First-principles data

TiN(111) fully covered by NH groups sitting where the next N atoms would be, reaction N-H* + Ru(dmbd)(CO)3 → N-Ru(CO)3(dmbd·H)* (Ru(dmbd)(CO)3 = tricarbonyl(2,3-dimethylbutadiene)ruthenium), 0.93 nm² supercell; optB88-vdW//r²SCAN+rVV10 (remark: not checked against measurements; the path was followed in a higher electronic state); reaction energy from the separated reactants to the adsorbed products, with the surface annealed 0.48 eV
amorphous HfO2 surface bearing 6.7 OH groups per nm², reaction O-H* + HfCl4 → O-HfCl3* + HCl at a full inhibitor layer of phenylphosphonic acid (bound by PhPO3H2 + OH* → PC6H5O3* + H* + H2O; 3.3 per nm²), less one molecule per cell,, 1.19 nm² surface unit cell, gas-phase pressure of 10 Pa; transition-state theory on ωB97M-V//r²SCAN+rVV10 (remark: not checked against measurements; from a constrained structure, not a true saddle; one patch of a glass that a learned potential made; the true top may be higher; with estimated vibrations); log10(net TOF / s⁻¹) at 150 °C, without competing reactions -3.2; log10(net TOF / s⁻¹) at 250 °C, without competing reactions -0.1; log10(net TOF / s⁻¹) at 350 °C, without competing reactions 1.8
Cu(111) (clean surface), reaction Ru(tmm)(CO)3 → Ru(tmm)(CO)2* + CO* (Ru(tmm)(CO)3 = tricarbonyl(trimethylenemethane)ruthenium) at a full inhibitor layer of 1-hexene (bound by BuCHCH2 → C6H11* + ½ H2; 2.7 per nm²), less one molecule per cell,, 1.48 nm² supercell; r²SCAN+rVV10 (remark: an unconfirmed saddle; the inhibitors move aside, over an unknown barrier); QTAIM charge of the reacting Cu atom at the transition state 0.12 e; QTAIM charge of the reacting Ru atom at the transition state 0.74 e; QTAIM charge of the reacting C atom at the transition state 0.70 e
amorphous SiO2 surface bearing 4.1 OH groups per nm², reaction RuCpEt(CO)2 → Ru(C5H5)Et(CO)* + CO (RuCpEt(CO)2 = dicarbonyl(cyclopentadienyl)(ethyl)ruthenium) at a full inhibitor layer of acetic acid (bound by AcOH + OH* → C2H3O2* + H2O; 3.4 per nm²), less one molecule per cell,, 1.45 nm² supercell; r²SCAN+rVV10 (remark: an unconfirmed saddle; one patch of a glass that a learned potential made; the slab has a lower form); QTAIM charge of the reacting O atom at the transition state -1.46 e; QTAIM charge of the reacting Ru atom at the transition state 0.79 e; QTAIM charge of the reacting C atom at the transition state 1.13 e
(110) face of tungsten with a half monolayer of atomic oxygen adsorbed in threefold hollow positions (2×1 periodicity), reaction [C4H9S]* + HfCl4 → Cl* + [C4H9S]HfCl3* at a full inhibitor layer of butanethiol (bound by BuSH → C4H9S* + ½ H2; 5.3 per nm²), less one molecule per cell,, 1.70 nm² surface unit cell, gas-phase pressure of 10 Pa; transition-state theory on rev-vdW-DF2//r²SCAN+rVV10 (remark: not checked against measurements; from a constrained structure, not a true saddle; the reference layer relaxed to a lower form; the top may be a constrained point on the way into the layer; with estimated vibrations); activation energy for reaction out of the adsorbed state from the Arrhenius equation at 250 °C 1.36 eV; log10(k/s⁻¹) from the adsorbed state at 250 °C -0.4; log10 of the backward rate constant (s⁻¹) at 250 °C -1.1; log10 of forward reaction events per site per second at 250 °C, disregarding the reverse reaction -9.6
bare Ru(0001), reaction [C2H5S2]* + Ru(tmm)(CO)3 → [C2H5S2]Ru(tmm)(CO)2* + CO (Ru(tmm)(CO)3 = tricarbonyl(trimethylenemethane)ruthenium) at a full inhibitor layer of 1,2-ethanedithiol (bound by ethanedithiol → C2H5S2* + ½ H2; 3.2 per nm²), 1.57 nm² cell, gas at 10 Pa; transition-state theory on optB88-vdW//r²SCAN+rVV10 (remark: not checked against measurements; a spectator ligand has slipped on or left its metal; from a constrained structure, not a true saddle; the top may be a constrained point on the way into the layer; with estimated vibrations); log10(net TOF / s⁻¹) at 150 °C, without competing reactions -9.1; log10(net TOF / s⁻¹) at 250 °C, without competing reactions -7.7; log10(net TOF / s⁻¹) at 350 °C, without competing reactions -6.7